First-principles data

Within PET-MAD-S 1.6 (machine-learned potential), BiSbO4 [Cmmm] is found to have a Hill shear modulus of 56.04 GPa, a modulus of elasticity (Hill average) of 149.5 GPa, a frequency of the highest optical mode at Γ in the computed cell of 695.8 cm^-1, a polycrystalline Poisson's ratio ν (Hill average) of 0.334, a polycrystalline longitudinal elastic wave velocity v_l of 5.425 km s⁻¹ and a polycrystalline transverse sound velocity of 2.710 km s⁻¹. Within r2SCAN+D3(BJ), Ga2SSe [P2/m, no. 10] is found to have an average volume per atom of 23.1 Å3/atom. Within BEEF-vdW, Al2C6Cl10N2S4 [P-1, no. 2] (pressure: 2 GPa) (remark: doubtful) is found to have a m_e* of 1.95 mₑ. Within r2SCAN, Ca2GaPt2Sn3 [Cm, no. 8] is found to have a formation energy from the elements of -0.79 eV per atom. Within optB88-vdW, Co3CrLa2P4 [P-4m2, no. 115] is found to have a total magnetic moment per atom of 0.23 μ_B/atom. Within SOGGA, Al2As5In6Sb3 [R3m, no. 160] (pressure: 2 GPa) is found to have an average volume per atom of 27.9 Å3/atom. AlCuTe2 [P4_2/m, no. 84] was studied in HSE06, where its m_e* equals 0.69 mₑ. Within r2SCAN, BiCa2O6Ta [Fm-3m, no. 225] is found to have a formation energy from the elements of -2.51 eV per atom.